First-principles data

With GGA-PBEsol, we obtain for LaPd$_4$Sn$_2$ intermetallic (P4$_2$/mnm, No. 136) a density of states within about 0.4 eV of the Fermi level of 0.576 states/eV per atom.

Calculations on cadmium substituting for gold (Cd$_{Au}$) in LaAuCu$_4$ intermetallic (F$\bar{4}$3m, No. 216) (1 of 4 replaced) with GGA-PBEsol yield a density of states within about 0.4 eV of the Fermi level of 0.438 states/eV per atom.

With TM, we obtain for germanium substituting for carbon (Ge$_{C}$) (next to 3 Hf and 3 Ti) in Hf$_5$Ti$_2$C$_3$N$_4$ (R3m, No. 160) (16.7% Ge-doped) (remark: doubtful: the average over energy may be far from the value at the Fermi level itself, and can even change the other way) a density of states within about 0.4 eV of the Fermi level of 0.314 states/eV per atom.

Calculations on barium bismuth arsenide (BaBi$_2$As) (C2/m, No. 12) with HSE06 yield a density of states within about 0.4 eV of the Fermi level of 0.184 states/eV per atom.

Calculations on a neutral vacancy on the yttrium sublattice (V$_{Y}$) (next to 3 P and 3 Te) in Y$_8$ZnP$_3$Te$_4$ (R$\bar{3}$m, No. 166) (supercell size: 32 atoms) with HSE06 yield a density of states within about 0.4 eV of the Fermi level of 0.348 states/eV per atom.

Calculations on titanium niobium nitride (Ti$_7$NbN$_8$) (R$\bar{3}$m, No. 166) with HISS yield a density of states within about 0.4 eV of the Fermi level of 0.315 states/eV per atom.

With HSE06, we obtain for magnesium substituting for titanium (Mg$_{Ti}$) in TiAl$_2$ intermetallic (I4$_1$/amd, No. 141) (25% Mg-doped) a density of states within about 0.4 eV of the Fermi level of 0.309 states/eV per atom.

Calculations on TaNb$_2$Ru$_5$ intermetallic (Pbam, No. 55) with r²SCAN yield a density of states within about 0.4 eV of the Fermi level of 0.505 states/eV per atom.

With HSE03+SOC, we obtain for a neutral vacancy on the platinum sublattice (V$_{Pt}$) in platinum aluminum oxide (PtAlO$_4$) (I4$_1$md, No. 109) (supercell size: 24 atoms) a density of states within about 0.4 eV of the Fermi level of 0.372 states/eV per atom.

Calculations on Sb substituting for Ga in rock-salt GaTe (Fm-3m) (1 in 16) with HSE06 yield a density of states within about 0.4 eV of the Fermi level of 0.355 states/eV per atom.

With HSE12s, we obtain for lead substituting for silver (Pb$_{Ag}$) (site 3 of 3) in Ca$_2$Ag$_4$ZnAl$_3$ intermetallic (P$\bar{4}$m2, No. 115) (1 of 16 replaced) a density of states within about 0.4 eV of the Fermi level of 0.413 states/eV per atom.

Calculations on Pd substituting for Ru (next to 8 Al, 2 Co, 1 Ni and 3 Ru) in Ru3CoNi2Al6 (Amm2) (1 in 6) with HSE06 yield a density of states within about 0.4 eV of the Fermi level of 0.202 states/eV per atom.

With vdW-DF3-opt1, we obtain for yttrium copper arsenide (Y$_2$CuAs$_2$) (P6$_3$/mmc, No. 194) a density of states within about 0.4 eV of the Fermi level of 0.315 states/eV per atom.

Calculations on TaNb2Mo9 (Immm) with r2SCAN+SOC yield a density of states within about 0.4 eV of the Fermi level of 0.491 states/eV per atom.

Calculations on Sb2AsSe2 (C2/m) with LDA yield a density of states within about 0.4 eV of the Fermi level of 0.101 states/eV per atom.

Calculations on nickel substituting for silicon (Ni$_{Si}$) (site 3 of 3) in ordered PdGe$_{0.25}$Si$_{0.75}$ (Pm, No. 6) (1 of 12 replaced) with r2SCAN+rVV10 (remark: doubtful: the average over energy may be far from the value at the Fermi level itself, and can even change the other way) yield a density of states within about 0.4 eV of the Fermi level of 0.262 states/eV per atom.

Calculations on Ta$_2$Mn$_2$NbNi intermetallic (C2/m, No. 12) with HSE12 yield a density of states within about 0.4 eV of the Fermi level of 0.514 states/eV per atom and an energy of mixing from Ta2Nb3Ni and Ta2Mn3Ni in the R-3m structure of -5.859 meV/atom.

Calculations on arsenic substituting for bismuth (As$_{Bi}$) in Pt$_5$GaBi intermetallic (P4/mmm, No. 123) (1 of 4 replaced) with r2SCAN+SOC yield a density of states within about 0.4 eV of the Fermi level of 0.358 states/eV per atom.

With SG4, we obtain for lanthanum bismuth oxide (La$_6$BiO$_{12}$) (R$\bar{3}$, No. 148) a density of states within about 0.4 eV of the Fermi level of 0.850 states/eV per atom.

Calculations on strontium magnesium platinum germanide (SrMg$_2$PtGe) (I4mm, No. 107) with rVV10 yield a density of states within about 0.4 eV of the Fermi level of 0.459 states/eV per atom.

Calculations on HfTiGaSi2 (Cm) with GGA-PBEsol yield a density of states within about 0.4 eV of the Fermi level of 0.483 states/eV per atom and an energy of mixing from Hf2GaSi2 and Ti2GaSi2 in the Immm structure of 12.99 meV/atom.

Calculations on Br substituting for Te in NpTe (Pm-3m) (1 in 16) with LDA yield a density of states within about 0.4 eV of the Fermi level of 3.143 states/eV per atom, a spin polarisation near the Fermi level of 84.14 %, a net spin moment of the cell of 74.76 μB and a largest spin moment on one atom of 4.047 μB.

Calculations on A15 Ta3Au (Pm-3n) with SG4 yield a density of states within about 0.4 eV of the Fermi level of 1.117 states/eV per atom.

Calculations on magnesium substituting for indium (Mg$_{In}$) in Cu$_2$In intermetallic (Fd$\bar{3}$m, No. 227) (1 of 8 replaced) with vdW-DF-cx (remark: doubtful) yield a density of states within about 0.4 eV of the Fermi level of 0.330 states/eV per atom.

With optB88-vdW, we obtain for germanium substituting for antimony (Ge$_{Sb}$) in skutterudite SrRu$_4$Sb$_{12}$ (1 of 24 replaced) a density of states within about 0.4 eV of the Fermi level of 0.552 states/eV per atom.

Calculations on zinc substituting for platinum (Zn$_{Pt}$) in magnesium platinum silicide (Mg$_4$PtSi$_2$) (R$\bar{3}$m, No. 166) (1 of 4 replaced) with HSEsol yield a density of states within about 0.4 eV of the Fermi level of 0.261 states/eV per atom.

With GGA-PBEsol, we obtain for Pt$_3$CuNiAl$_3$ intermetallic (I4mm, No. 107) a density of states within about 0.4 eV of the Fermi level of 0.457 states/eV per atom and an energy of mixing from Pt3Cu2Al3 and Pt3Ni2Al3 in the P4mm structure of 1.987 meV/atom.

With LDA, we obtain for a neutral vacancy on the aluminum sublattice (V$_{Al}$) (next to 4 Al, 2 B and 8 Ru) in ruthenium aluminum boride (Ru$_4$Al$_3$B$_2$) (P4/mmm, No. 123) (supercell size: 36 atoms) a density of states within about 0.4 eV of the Fermi level of 0.417 states/eV per atom.

With GGA-PBEsol, we obtain for Cd substituting for Nb (7-fold site) in Nb3B4 (C2/m) (1 in 15) a density of states within about 0.4 eV of the Fermi level of 0.260 states/eV per atom.

Calculations on lithium substituting for copper (Li$_{Cu}$) (site 3 of 3) in Sr$_2$LaCu$_9$ intermetallic (C2/m, No. 12) (1 of 27 replaced) with GGA-PBEsol yield a density of states within about 0.4 eV of the Fermi level of 0.531 states/eV per atom.

With HISS, we obtain for a neutral vacancy on the nitrogen sublattice (V$_{N}$) (site 4 of 5) in Hf$_8$CN$_7$ (P2/m, No. 10) (supercell size: 32 atoms) a density of states within about 0.4 eV of the Fermi level of 0.193 states/eV per atom.

With HSE06, we obtain for neutral niobium on the gold site (Nb$_{Au}$) in NbAu$_2$ intermetallic (I4/mmm, No. 139) (supercell size: 27 atoms) a density of states within about 0.4 eV of the Fermi level of 0.540 states/eV per atom.